First-principles data

Task: estimate the r2SCAN result for the (100) surface of orthorhombic In$_4$Rh$_2$Sc$_5$ [Pbam] (terminated by Sc over In).
Answer: half the trace of the surface stress tensor (tensile positive) 0.7 N/m

Task: estimate the r2SCAN+rVV10 with HSE06 band edges result for a vanadium vacancy in orthorhombic V$_2$O$_5$ [Pnma] (crystallographic site 4c, frac. coords. [0.37, 0.25, 0.02]) (remark: further charges may be stable).
Answer: zero-phonon line for hole capture in charge state -1 1.81 eV, E$_{rel}$ (h⁺ capture at q = -1) 0.81 eV, avg. phonon energy (h⁺ capture at q = -1) 66 meV, lower limit of the Huang-Rhys parameter for hole capture at q = -1 12.3, classical hole capture barrier (q = -1) 0.30 eV and emission peak energy for radiative hole capture in charge state -1 0.99 eV

Q: What does r2SCAN+rVV10 give for rhombohedral AlAuSr$_2$ [R3m]?
A: The net spin moment with SOC is 0.16 μB per formula unit.

Q: What does HSE06 give for F replacing S in wurtzite-stannite HgCu$_2$SiS$_4$ (4b position, fractional coordinates 0.22, 0.84, 0.14) (remark: further charges may be stable)?
A: The transition level (+/-) above E$_v$ is 1.52 eV and the transition level (+/-) below E$_c$ is 0.11 eV.

Task: estimate the r2SCAN result for the (10$\bar{1}$) surface of monoclinic CrAlLa$_3$S$_7$ [P2$_1$] (terminated by S over S and La).
Answer: local magnetic moment of the topmost Cr atoms 3.23 Bohr magnetons

Task: estimate the r2SCAN result for the (001) surface of monoclinic IrAg$_2$CaF$_8$ [P2/m] (terminated by a half layer of Ag over F).
Answer: out-of-plane displacement of outer silver atoms (positive away from the slab centre) -0.27 Å

Q: What does r2SCAN give for the (010) surface of triclinic BiAg$_6$F$_{12}$ [P$\bar{1}$] (terminated by a half layer of F over Ag, a half layer of F and Ag, from the bulk band edges)?
A: The electron affinity (EA) is 6.41 eV.

Task: estimate the HSE06 result for the (11-1) surface of YWN3 [C2/c] (ending in W over YN, from the bulk band edges).
Answer: electron affinity (EA) 0.52 eV